With DD-PBE0 on HSE06 geometries, we obtain for a H–C defect pair (H_i–C_N) in Si2N2O [Cmc2_1, no. 36] (charge -1, spin 1/2, about C1 symmetry, nucleus: N with 3 Si at 1.68 to 1.74 Å, 2.27 Å from the atom with the most spin) (remark: this charge is never the stable one) an isotropic ¹⁴N hyperfine coupling a of 7.76 MHz, an axial ¹⁴N hyperfine coupling b (A∥ = a + 2b) of 1.64 MHz, a quadrupole coupling eQVzz/h of ¹⁴N of -1.90 MHz and a net spin on the atom (in its Voronoi cell) of 0.030 electrons.
With DD-PBE0 on HSE06 geometries, we obtain for a H–C defect pair (H_i–C_N) in β-Si3N4 (charge -1, spin 1/2, on the N site with 3 Si at a mean 1.74 Å, about Cs symmetry, nucleus: N with 3 Si at 1.70 to 1.73 Å, 1.73 Å from the atom with the most spin) (remark: this charge is never the stable one) an isotropic ¹⁴N hyperfine coupling a of 57.2 MHz, an axial ¹⁴N hyperfine coupling b (A∥ = a + 2b) of 2.25 MHz, a quadrupole coupling eQVzz/h of ¹⁴N of -1.76 MHz and a net spin on the atom (in its Voronoi cell) of 0.074 electrons.
With DD-PBE0 on HSE06 geometries, we obtain for Si incorporated on the N sublattice in 2H-AlN (charge +1, spin 1, about Cs symmetry, nucleus: N with 4 Al at 1.86 to 1.90 Å, 3.04 Å from the atom with the most spin, mean of 2 alike) an isotropic ¹⁴N hyperfine coupling a of 8.06 MHz, an axial ¹⁴N hyperfine coupling b (A∥ = a + 2b) of 2.25 MHz, a quadrupole coupling eQVzz/h of ¹⁴N of 0.26 MHz and a net spin on the atom (in its Voronoi cell) of 0.087 electrons.
Calculations on a vacancy–Al defect pair (V_Ga–Al_Ga) in wurtzite GaN (charge -1, spin 1, about C1 symmetry, nucleus: N with 3 Ga at 1.86 to 1.87 Å, 3.47 Å from the atom with the most spin) with DD-PBE0 on HSE06 geometries yield an isotropic ¹⁴N hyperfine coupling a of 4.56 MHz, an axial ¹⁴N hyperfine coupling b (A∥ = a + 2b) of 2.29 MHz, a quadrupole coupling eQVzz/h of ¹⁴N of -1.61 MHz and a net spin on the atom (in its Voronoi cell) of 0.093 electrons.
With r²SCAN on HSE06 geometries, we obtain for a missing B atom in zinc-blende BN (charge -1, spin 1, about Cs symmetry, nucleus: N with 4 B at 1.56 to 1.59 Å, 2.45 Å from the atom with the most spin, mean of 4 alike) (remark: in a test radical the isotropic part was over 25% off the all-electron value) an isotropic ¹⁴N hyperfine coupling a of 4.11 MHz and an axial ¹⁴N hyperfine coupling b (A∥ = a + 2b) of 1.33 MHz.
Calculations on a N–Mg defect pair (N_O–Mg_Si) in alpha-quartz SiO2 (charge 0, spin 1/2, about C1 symmetry, nucleus: N with 1 O at 1.34 Å, 1 Si at 1.79 Å and 1 Mg at 2.10 Å, part of the defect and with the most spin) with PBEsol on HSE06 geometries yield an isotropic ¹⁴N hyperfine coupling a of 19.4 MHz, an axial ¹⁴N hyperfine coupling b (A∥ = a + 2b) of 33.9 MHz, a quadrupole coupling eQVzz/h of ¹⁴N of -5.88 MHz and a net spin on the atom (in its Voronoi cell) of 0.651 electrons.
Calculations on N on O's site next to N on O's site in α-Al2O3 [R-3c] (charge +1, spin 1/2, about C1 symmetry, nucleus: N with 1 N at 1.42 Å and 3 Al at 1.93 to 2.05 Å, part of the defect and with the most spin) with PBEsol on HSE06 geometries yield an isotropic ¹⁴N hyperfine coupling a of 12.7 MHz, an axial ¹⁴N hyperfine coupling b (A∥ = a + 2b) of 25.4 MHz, a quadrupole coupling eQVzz/h of ¹⁴N of -4.78 MHz and a net spin on the atom (in its Voronoi cell) of 0.490 electrons.
Calculations on a N–H defect pair (N_i–H_i) in m-HfO2 (charge -1, spin 1/2, about C1 symmetry, nucleus: N with 1 H at 1.01 Å and 3 Hf at 2.21 to 2.32 Å, part of the defect and with the most spin) with hybrid DFT (HSE06) (remark: this charge is never the stable one) yield an isotropic ¹⁴N hyperfine coupling a of 27.1 MHz, an axial ¹⁴N hyperfine coupling b (A∥ = a + 2b) of 30.3 MHz, a net spin on the atom (in its Voronoi cell) of 0.554 electrons, a net s spin on the atom (in its PAW sphere) of 0.017 electrons and a net p spin on the atom (in its PAW sphere) of 0.405 electrons.